When a surface Ge atom (bonded to 3 Ge, and to Cl of the adsorbate; 0.5 Å below the adsorbate-free surface's top heavy atom) beside reacted Si2Cl6 (split into Cl5Si2 (on Ge) and Cl (on Ge)) on bare Ge(100) in the p(2×2) buckled-dimer reconstruction (surface coverage 0.78 nm⁻²) is calculated with HSE06 ΔSCF on r2SCAN+rVV10 geometries (remark: its lab check passed, but had no case like this; a 3p hole stands in for the 3d one; other products may be lower), the Ge 3d5/2 BE (vs. E_vac of the adsorbate-free surface, one-point calibration to experiment) is 34.38 eV and the ΔBE(Ge 3d5/2) vs. the substrate peak is 0.56 eV.